* Y3Pd2Au3 (space group P4/mmm, No. 123): r²SCAN volumetric mass density 10.71 g/cm3, energy relative to competing phases 52 meV per atom, cohesive energy (E_coh) 4.73 eV per atom, electronic DOS g(EF) 0.47 per eV per atom
* double perovskite Sr2LaBiO6: HSE E_form -2.40 eV per atom
* Mg8Hg3CdS12 (space group P1), (11-1) surface: r²SCAN surface energy σ 0.55 J/m²
* SrMgP2O7 (space group P2_1/c, No. 14): HSE theoretical electronic band gap 7.39 eV
* PbSi7 (space group P-43m, No. 215): GGA-PBEsol B0 80 GPa
* Ca4Ta6O19 (space group I23): HSE net spin moment 0.00 Bohr magnetons per atom
* Fe2GeO4 (space group Fd-3m, No. 227), start: HSE06: spin-polarised G0W0@HSE06 separation between the conduction band edge and the lowest unoccupied d level in G₀W₀ starting from HSE06 1.33 eV
* Ni2FeO4 (space group Fd-3m, No. 227): r²SCAN shear modulus G 59 GPa, Young's modulus of elasticity 163 GPa
* CdTe: HSE theoretical smallest direct band-gap energy Eg,dir 1.49 eV, theoretical energy gap including spin-orbit interaction 1.19 eV, volumetric mass density 5.61 g/cm3, energy relative to competing phases -357 meV per atom; vs experiment: band gap 1.56 eV (zincblende, 300 K), band gap 1.45 eV (cubic), density 5.857 g/cm³ (cubic, 298 K, X-ray cell volume)
* BN (space group P63/mmc): r2SCAN+rVV10, without spin-orbit coupling, at 300 K DOS effective mass of electrons mde 1.60 m_0, density of states effective mass of holes mdh 1.47 m_0
* Sr2Ni9Ga (space group Cmmm, No. 65): r²SCAN B0 123 GPa
* Cd(C4H4N2)(SCN)2 (space group P2_1/m, No. 11): r²SCAN r2SCAN high-frequency relative permittivity 3.13
* Ba3GaN3 (space group P6_3/m, No. 176): HSE theoretical electronic band gap 1.17 eV
* MgZn7O8 (space group Cm), neutral O vacancy, O-rich: r²SCAN E_form 4.11 eV
* (10-11) AlTa11N12 surface (space group R32, No. 155): DFT-LDA surface energy σ 3.20 J/m²
* rooseveltite (BiAsO4), (001) face: r²SCAN surface energy σ 0.46 J/m²
* Sc3SiN (space group P4/mbm, No. 127): r²SCAN net spin moment 0.15 Bohr magnetons per atom
* BaSb2O4 (space group C2/m, No. 12): DD-r2SCANH with spin-orbit coupling smallest vertical gap relative to the band gap Eg, both from DD-r2SCANH 0.18 eV
* Mg6PdIn3 (space group P2_1/m, No. 11): r2SCAN+rVV10 volumetric mass density 4.76 g/cm3, energy relative to competing phases 38 meV per atom, cohesive energy (E_coh) 2.55 eV per atom, electronic DOS g(EF) 0.35 per eV per atom
* SrGa2Te2Se2 (space group Cccm, No. 66): r2SCAN+rVV10 (remark: no self-trapped carrier was found) EST (electron) 0.00 eV
* Ca7Sn16IrO32 (space group P1, No. 1): r²SCAN (remark: the magnetic order is undecided) maximum atomic magnetic moment μ_max 0.49 μB, magnetisation μ0M 0.01 T, min(E_non-FM) − EFM 0.0 meV per magnetic atom
* Bi3InO6 (space group R-3, No. 148): r²SCAN E_form -1.37 eV per atom
* In3VO7 (space group Cmcm, No. 63): DD-r2SCANH with spin-orbit coupling theoretical electronic band gap 2.92 eV
* Y2TeSe2 (space group Immm): the study of doping limits (r2SCAN+rVV10, against HSE06's band edges) n-type Fermi-level limit below EC -0.568 eV, p-type pinning level E_pin − E_VBM 0.59 eV
* Ag2Zn3F8 (space group C2/m, No. 12): r²SCAN shear modulus G 8 GPa, Young's modulus of elasticity 23 GPa
* Ag2CuSbTe4 (space group I-42m, No. 121), neutral vacancy on the Te sublattice, in the tellurium-rich limit: r2SCAN+rVV10 E_form 0.43 eV
* CuPdS2 (space group Pmna, No. 53): r2SCAN+rVV10 E_form -0.34 eV per atom
* (310) Nb5Ga2Sb surface (space group I4/mcm, No. 140): r²SCAN surface energy σ 2.16 J/m²
* CuMn2O5 (space group C2/c, No. 15): r2SCAN+U maximum atomic magnetic moment μ_max 2.57 μB, magnetisation μ0M 0.75 T, min(E_non-FM) − EFM -52 meV per magnetic atom
* Dy4Se7 (space group Pc, No. 7): r²SCAN E_form -1.96 eV per atom
* (111) PbSi26C27 surface (space group F-43m, No. 216): r²SCAN (remark: may be polar) surface energy σ 3.41 J/m²
* BiAl(BO3)2 (space group R-3, No. 148): r²SCAN E_form -2.48 eV per atom